Calculated properties

Q: What does PBEsol on HSE06 geometries give for the Mn$_{Ga}$ defect in wurtzite gallium nitride (charge 0, spin 2, about C3v symmetry, nucleus: Ga with 4 N at 1.93 to 1.96 Å, 3.19 Å from the atom with the most spin, mean of 6 alike) (remark: the sign means little, as η is near 1)?
A: The quadrupole coupling eQVzz/h of ⁶⁹Ga is 4.02 MHz.

Q: What does DD-PBE0 on HSE06 geometries give for the N$_{O}$ defect in monoclinic gallium oxide (charge 0, spin 1/2, on the O site with 3 Ga at a mean 1.87 Å, about Cs symmetry, nucleus: Ga with 4 O at 1.83 to 1.86 Å, 3.39 Å from the atom with the most spin, mean of 2 alike) (remark: the sign means little, as η is near 1)?
A: The quadrupole coupling eQVzz/h of ⁶⁹Ga is 14.5 MHz.

Q: What does DD-PBE0 on HSE06 geometries give for the V$_{Ga}$ defect in IGZO (P2/m) (Ga and Zn ordered in rows, charge 0, spin 1/2, about C1 symmetry, nucleus: Ga with 4 O at 1.78 to 1.89 Å, 4.01 Å from the atom with the most spin) (remark: the state is in doubt)?
A: The quadrupole coupling eQVzz/h of ⁶⁹Ga is -24.1 MHz and the net spin on the atom (in its Voronoi cell) is 0.000 electrons.